PBE0-D3(BJ)/SMD//B3LYP-D4 run on In-As bond breaking by H3PO4(aq) in InAs modeled as an InCl2(H2O)-AsH2 cluster, pathway with the entering group first bound to the metal, at 1 M etchant with 3 more explicit waters (remark: this method missed its lab check; the change with temperature is unreliable; the metal has fewer neighbors than in many solids, so may react far more easily than its film; the metal may hold too few waters; ωB97M-V's barriers on metals are below measured ones) finished: base-10 logarithm of the per-bond Eyring rate in s⁻¹ at 80 °C and an etchant concentration of 1 mol L⁻¹ = 1.4, base-10 logarithm of the per-bond Eyring rate in s⁻¹ at 160 °C and an etchant concentration of 1 mol L⁻¹ = 2.5
HSE06 run on α-Al2O3 in R-3c, Ru on Al's site, charge 0, spin 1/2, about C3 symmetry, nucleus: O with 3 Al at 1.85 to 2.02 Å and 1 Ru at 2.03 Å, 2.03 Å from the atom with the most spin, mean of 3 alike finished: a_iso(¹⁷O) = -0.77 MHz, A_dip(¹⁷O) (A∥ = A_iso + 2A_dip) = -4.00 MHz, quadrupolar coupling constant χ of oxygen-17 = 2.96 MHz, EFG asymmetry parameter η = 0.63, net unpaired spin inside the atomic Voronoi polyhedron = 0.020 electrons, site-projected net spin of p character (PAW sphere) = 0.010 electrons
harmonic transition-state theory on optB88-vdW//rev-vdW-DF2 run on reaction Ti(N(CH3)2)2Cl2* → Ti(CH3NCH2)(N(CH3)2)Cl2* + H* on Si-terminated C54-TiSi2(111) precovered with 7.3 CH3 per nm², cell cross-section 1.36 nm^2 (remark: the same calculation in rev-vdW-DF2 missed its lab check on clean surfaces' barriers; the layer has a lower arrangement that the search missed; the surface itself rearranges; counts from the reactant's rearranged layer; may include a further rebuilding of the surface; may be too fast, as any rise to the separated fragments isn't counted) finished: log10 of the unblocked reaction probability per gas-surface encounter at 300 °C (no blocking by the layer) = -12.8
HISS run on Zn on Hf's site near the interface of amorphous HfO2 on amorphous InGa3Zn2O8, 1.3 Å into the amorphous HfO2 from interface 2, at a site bonded to 6 O, Fermi level at the VBM of amorphous InGa3Zn2O8, against hcp Zn and hcp Hf (remark: one site in one model; a broken-symmetry spin state; a hybrid's energy for a metal is a doubtful reference; not checked against measurements) finished: defect formation energy in charge state +1 = 9.42 eV
rev-vdW-DF2 run on AlH(CH3)2* → AlH(CH3)* + CH3* over IrAl(110) terminated by Al and Ir, PF3 precoverage 2.9 nm⁻², cell cross-section 1.02 nm^2 (remark: this method missed its lab check on clean surfaces' barriers; the layer rearranges into a higher form than its reference, and a lower one may exist; the clean surface was searched harder than the layer) finished: ΔΔE_TS (covered − clean, each vs. gas phase) = 0.26 eV
RPBE on rescaled r²SCAN geometries run on one boron atom introduced into the amorphous W2N structure, not ZPE-corrected, mean across cells (remark: not checked against measurements; the glass itself settled at a site, which makes this unsure; a most stable site has a host atom moved to another place, and a lower one may have been missed; a cell of the glass isn't fully settled; a learned potential made the glass) finished: per-atom solution energy at the ground-state site, relative to α-rhombohedral boron = -1.44 eV
HSE06 on r²SCAN geometries run on In-Ga-Zn oxide (amorphous, 5:1:3 metal atomic ratio), O atom (bonded to 3 In and 1 Zn; 3.45 Å from the defect) at interstitial H (charge -1; as a hydroxyl; nearest metals Ga at 2.3 Å, Zn at 2.4 Å, In at 2.7 Å, Zn at 2.8 Å and In at 2.9 Å) (remark: such values missed their lab check; a learned potential made the glass; it may ionize in a larger cell; metals trap two of the electrons, and in HSE06 such forms are almost never as stable as charge +1; includes a lasting rearrangement of the glass; the sign means little, as η is near 1) finished: NQCC C_Q for ¹⁷O = 2.69 MHz
r²SCAN run on diamond cubic Si in Fd-3m, No. 227, F–Se defect pair (F(i)–Se(Si)), M_tot = 0 μ_B at q = +1, M_tot = 1 μ_B at q = 0 (remark: it has rearranged away from the named sites; depends on the cell's size; such energies were too low in their lab check) finished: E_abs for electron photoemission to the conduction band from q = 0 (vertical) = 0.06 eV, vertical PL energy, valence band hole captured by the defect at q = 0 = 0.71 eV, vertical optical ionization energy, hole to the valence band, initial charge state +1 = 0.74 eV
HSE06 ΔSCF on r²SCAN geometries run on In-Ga-Zn oxide (amorphous, 2:1:2 metal atomic ratio), Zn atom (neighbours O at 1.97, 1.98, 2.09 and 2.39 Å; H at 1.70 Å; nearest metal In at 3.07 Å; 1.7 Å from the defect) at interstitial H (charge -1; as H on metal; nearest metals Zn at 1.7 Å, Zn at 1.8 Å, In at 3.0 Å, Ga at 3.0 Å and In at 3.2 Å) (remark: not checked against measurements; a learned potential made the glass; usually not the lowest form at this charge; without the cell's charged background, about 0.2 eV higher per unit of positive charge) finished: core-electron binding energy shift ΔCEBE of Zn 2p from the Zn mean in the defect-free film = -0.28 eV
RPBE on rescaled rev-vdW-DF2 geometries run on adatom of silicon on the (111)-oriented platinum surface, Si at 2.1 at./nm², strongest binding site (remark: the same calculation in rev-vdW-DF2 missed its lab check on pure metals) finished: E_ads(Si) referenced to Si(s), negative if exothermic = -1.52 eV
r²SCAN + one-dimensional multiphonon theory with HSE06 coupling run on wurtzite AlN in P63mc, Ge on Al's site next to a vacancy of N, net spin 0 μB at charge 0 and 1 μB at charge -1, in a metastable form at charge 0 (remark: one charge is never the lowest (negative U); from an extrapolated curve; other routes probably dominate; such values missed their lab check badly, and real capture can be far faster) finished: electron capture cross-section σn at 300 K via direct multiphonon emission, defect charge q = 0 before capture = 1.6e-17 cm²
rev-vdW-DF2 run on bilayer of α-In2Se3-type Ga2Te3 (fourfold side down) in AbBcA BcCaB stacking, stacking order: bottom → top, anions: uppercase (remark: not checked against measurements; rough, as the gap is nearly or fully closed; a layer's own planes slip at some shifts, so it may keep its form only by symmetry) finished: electrostatic potential step Δφ across the slab (vacuum above minus below) = -854.3 mV, interlayer shear mode of rigid layers = 13.7 cm^-1, interlayer breathing frequency ωLB in the rigid-layer model = 19.4 cm^-1
HSE06 on r²SCAN geometries run on S_P-doped InAlP2 (P-4m2) at 3.12% site fraction, 6.8×10²⁰ S/cm³, periodically doped ordered alloy, neutral impurities, r2SCAN cell parameters from before doping, excluding SOC (remark: not checked against measurements) finished: Ω_cell × rms electron–dopant matrix element Mkk′ for k and k′ 1.11 Å⁻¹ apart at 0.14 eV from the band edge = 77 eV Å³
PBEsol run on H/Si0.5Ge0.5(100)-(2×1) with two H per dimer (one on each atom), band of the bend of GeH bonded to three Si (2 modes per cell) at the reacting site before the step Si-H* + Hf(NEtMe)4 → Si-Hf(NEtMe)3* + HNEtMe, supercell cross-section 1.2 nm² (remark: one random arrangement of the alloy) finished: intensity-weighted ⟨ν̃_harm⟩ = 541 cm^-1
PBE0-D3(BJ)/SMD//B3LYP-D4 with 12 explicit outer waters run on solution-phase equilibrium [Sc(C4H5O6)(H2O)6]²⁺ ⇌ [Sc(C4H4O6)(H2O)4]⁺ + H⁺ + 2 H2O (solvent: water), ligand, in any protonation state: L-tartrate (remark: the same calculation in ωB97M-V/SMD missed its lab check; the method's mean absolute error on like measurements is 2.2 log units) finished: negative base-10 logarithm of the acid dissociation constant at 25 °C = -4.1
r²SCAN with half a core hole run on In-Ga-Zn oxide (amorphous, 2:3:1 metal atomic ratio), O atom (neighbours Ga at 1.96 Å (which has 5 O), Zn at 2.06 Å (5 O), In at 2.11 Å (5 O), In at 2.32 Å (5 O); 2.42 Å from the defect) at an O vacancy (charge +2; the missing O was bonded to 2 In, 1 Ga and 1 Zn; nearest metals In at 2.1 Å, Ga at 2.2 Å, In at 2.3 Å, Zn at 2.6 Å and In at 3.2 Å), spectral broadening 1 eV, measured ZnO peak used as the energy calibration standard (remark: not checked against measurements; a learned potential made the glass) finished: oxygen K-edge photoabsorption cross section at peak 1 of 2 = 1.16 Mb, O K-edge absorption cross section at the 2nd of 2 peaks = 0.42 Mb
r²SCAN+rVV10 run on HfSSe over HfSe2 (S, Hf and Se planes from the bottom up) under AbC AcB-to-AbC BaC sliding, stacking listed bottom to top, anions in uppercase, layers strained to a common in-plane lattice constant (remark: not checked against measurements) finished: lattice parameter = 3.716 Å, ε_biax(HfSe2 layer) = -0.85 %, biaxial strain imposed on the HfSSe (S-Hf-Se from the bottom) layer = 0.81 %, absolute vacuum-level offset across a lone HfSSe layer on this lattice = 0.069 V, change in the electrostatic potential step (top vacuum minus bottom vacuum) = -67.5 mV, 2D switchable OOP polarization (half the absolute change in dipole moment per area) = 0.299 pC/m
r²SCAN ΔSCF run on In-Ga-Zn oxide (amorphous, 4:1:1 metal atomic ratio), O atom (neighbours Zn at 1.96 Å (which has 4 O), In at 2.11 Å (5 O), In at 2.15 Å (4 O), In at 2.40 Å (5 O); 2.64 Å from the defect) at an O vacancy holding two H (charge 0; as two H on metals; the missing O was bonded to 3 In and 1 Zn; nearest metals In at 2.2 Å, Zn at 2.2 Å, In at 2.3 Å, In at 2.5 Å and Ga at 3.2 Å) (remark: not checked against measurements; a learned potential made the glass) finished: core-electron binding energy shift ΔCEBE of O 1s from the O mean in the defect-free film = 0.07 eV
r²SCAN run on a-In-Ga-O (cation ratio In:Ga = 1:5), Ga atom (bonded to 4 O; to 5 O without the defect; 3.81 Å from the defect) at an O vacancy (charge +2; the missing O was bonded to 4 Ga; nearest metals Ga at 2.2 Å, Ga at 2.3 Å, Ga at 3.1 Å, Ga at 3.1 Å and Ga at 3.1 Å) (remark: not checked against measurements; a learned potential made the glass; includes a lasting rearrangement of the glass; without the cell's charged background, about 0.2 eV higher per unit of positive charge; with the core hole its sign may differ) finished: initial-state Ga 1s core-level binding energy shift relative to the Ga average in the defect-free film = -0.17 eV, initial-state Ga 1s core-level binding energy shift relative to the same atom in the defect-free structure = 0.07 eV
r²SCAN run on Mo2C in Pbcn, ζ-Fe2N-type structure, axes a < c < b, in tension along [001], other stresses relaxed (remark: not checked against measurements; in r2SCAN an instability sets in before the peak) finished: nominal tensile strain at the stress maximum = 20 %
r²SCAN + transition-state theory with a kT/h prefactor run on SiO2/Si0.5Ge0.5(001) strained to Si, Si dangling bond (backed by two Si and one Ge, a model of the Pb1 centre) near the interface, 1.0 Å into the Si0.5Ge0.5 from interface 1, total charge -1, reaction: Si-H + H in a bond of the channel → bare Si + H2 (remark: one path at one site in one model; the bonds that change differ from those named; the products have a lower arrangement; the same calculation in HSE06 missed its lab check) finished: log10 kr (s⁻¹, ZPE-corrected, T = 125 °C) = 1.1, log10 kr (s⁻¹, ZPE-corrected, T = 400 °C) = 6.1
rev-vdW-DF2 run on reaction Al(CH3CH(CH2)CH3)(Me-amd)* → Al(Me-amd)* + CH3CH(CH2)CH3* on Al/Cu-terminated θ-CuAl2(101), Me-amd: N,N'-dimethylacetamidinate finished: breaking Al-C bond distance at the TS = 2.54 Å, imaginary frequency of the transition state (magnitude, rigid slab) = 52 cm^-1, q_Bader(ads) at the TS = 0.36 e, ZPE correction to the forward barrier = -0.02 eV
TASK run on Sb on the Si site of a Si dangling bond with back bonds to two C and one N, near the interface of nitrided SiO2 on (11-20) 4H-SiC, 0.7 Å from interface 2, 4H-SiC side (remark: one site in one model; one charge is only metastable; the same calculation in HSE06 missed its lab check) finished: Et − Ev (0/-1), 4H-SiC = 3.73 eV, Et − Ev (-1/-2), 4H-SiC = 3.81 eV
DD-PBE0 on HSE06 geometries run on monoclinic ZrO2 in P21/c, Cl on O's site next to Ta on Zr's site, charge +1, spin 1/2, on the O site with 3 Zr at a mean 2.09 Å, about C1 symmetry, nucleus: Zr with 7 O at 2.05 to 2.26 Å, 3.49 Å from the atom with the most spin (remark: hardly checked against measurements for such a metal; the isotropic part lacks core polarization) finished: axial hyperfine parameter b of ⁹¹Zr (defined by A∥ = a + 2b) = 0.60 MHz
rev-vdW-DF2 run on C adatom on Ir(111) precovered with 5.8 O atoms per nm², cell cross-section 1.03 nm^2 (remark: this method missed its lab check on clean surfaces) finished: E_form using CH4 gas and H2 gas as references = 1.90 eV, E_ads − E_ads(clean surface), positive if weaker = 0.51 eV
TASK on r²SCAN geometries run on anatase-phase TiO2 (space group I41/amd) with 3.12% of the Ti atoms replaced by Hf (9.1×10²⁰ cm⁻³), non-SOC calculation, ordered array of neutral impurities, host at its undoped r2SCAN lattice constants (remark: not checked against measurements) finished: folding-corrected conduction band slope dE/dk relative to the undoped band's, at the energy one electron per dopant would fill up to = 1, unfolded conduction-band spectral weight at the Fermi level expected for one electron per dopant = 95 %, Hf-projected weight of the conduction band at the EF expected for one electron per dopant = 0.3 %, conduction-band character from the original atom on the dopant site before substitution, at the one-electron-per-dopant Fermi level = 3.0 %
PBEsol run on Sr_Hf in an MIM capacitor (monoclinic HfO2(010) dielectric, Mo(110) electrodes, 5.6 extra O/nm²), 2.9 Å off the electrode's outermost plane at interface 1, site: 7 O, 9.4×10¹³ per cm² (remark: one site in one model; only its sign was checked against measurements) finished: electron barrier shift (positive for an increase in effective work function) = 0.24 eV
r²SCAN run on amorphous In-Ga oxide (In:Ga = 3:1), O atom (of a hydroxyl; neighbours In at 2.16 Å (which has 5 O), In at 2.36 Å (7 O), In at 2.47 Å (6 O); H at 0.979 Å; 0.98 Å from the defect) at interstitial H (charge +1; as a hydroxyl; nearest metals In at 2.7 Å, In at 2.7 Å, In at 2.8 Å, In at 2.9 Å and In at 3.0 Å) (remark: such values missed their lab check; a learned potential made the glass; includes a lasting rearrangement of the glass) finished: NQCC C_Q for ¹⁷O = -5.49 MHz, EFG asymmetry parameter η = 0.61
HSE06 run on ordered Hf0.5Zr0.5O2 in Pc, No. 7, Sr–F defect pair (Sr(Hf)–F(O)), ordered phase of the alloy, minimum-energy defect configuration at each q (remark: unreliable, as a carrier is only weakly bound; not checked against measurements) finished: defect level E(-1/-3) − Ev, hydrostatic strain with ΔV/V₀ = -1.5% = 5.489 eV, defect level E(-1/-3) − Ev, hydrostatic strain with ΔV/V₀ = +1.5% = 5.435 eV, ε(-1/-3) − E_VBM at -2% biaxial (001) strain = 5.373 eV, ε(-1/-3) − E_VBM at +2% biaxial (001) strain = 5.518 eV, (-1/-3) charge transition level above the VBM at -1% strain under uniaxial stress along [100] = 5.436 eV, (-1/-3) charge transition level above the VBM at +1% strain under uniaxial stress along [100] = 5.486 eV
CCSD(T)//ωB97X-D3(BJ) run on the gas-phase ligand exchange WO2Cl2 + SiF4 → WO2ClF + SiClF3 (remark: not checked against measurements) finished: 298 K reaction enthalpy = 63.1 kJ mol⁻¹
HSE06 run on missing O atom with added N near the Al2O3-on-As-terminated-In0.5Ga0.5As(001) interface, a-Al2O3 region, 1.0 Å from interface 1 (top face of As-terminated In0.5Ga0.5As(001) facing Al2O3) (remark: one site in one model; this method missed its lab check) finished: isotropic As-75 hyperfine coupling constant of the atom with the largest spin density, charge state 0 = -20.7 MHz
PBEsol run on Rh in Fm-3m, No. 225, random distribution of Ir on the Rh sublattice, 5.8 defects per 100 lattice sites finished: d_min(Ir–Ir) = 2.66 Å, minimum interatomic distance r_min for Ir-Rh pairs = 2.66 Å, d_min(Rh–Rh) = 2.65 Å